With r2SCAN meta-GGA, we obtain for Na₂CsBO₃ (#59) a shear modulus G of 26 GPa and a Young modulus of 66 GPa. With r2SCAN meta-GGA, we obtain for Al2GeO5 (C2/c) a shear modulus G of 138 GPa and a Young modulus of 347 GPa.